| Compound | Symmetry | System | Method | Result |
|---|---|---|---|---|
| BiBO3 (bismuth orthoborate) | #14 | - | r2SCANh | calculated direct band gap 4.44 eV; ρ 6.80 g/cm3; energy above the convex hull of competing phases 0 meV atom⁻¹ |
| ordered CdSe0.5S0.5 | #122 | carriers: both | PBEsol, with HSE06's band energies | electron mobility μe along the most favorable axis, from full electron–phonon matrix elements 650 cm²/(V s); basal-plane electron mobility (tetragonal, trigonal or hexagonal crystal) 650 cm²/(V s); electron mobility along the c axis of a tetragonal, trigonal or hexagonal crystal 620 cm²/(V s); weighted electron mobility μ(m*_DOS/me)^(3/2) 33 cm²/(V s); momentum relaxation time τm of electrons 53 fs; n-type Seebeck coefficient magnitude predicted by that model for 10¹⁸ carriers/cm³ 210 μV/K |
| NiTeO4 | P2/c | - | r2SCAN+U | ρ 6.39 g/cm3; energy above the convex hull of competing phases 7 meV atom⁻¹ |
| Bi2BaCs | #12 | gap: HSE06, wavelength: 365, period: 100, width: 30, height: 150 | r2SCAN, with independent particles | refractive index n of the film at 365 nm 2.80; 365 nm k value of the film 1.84 |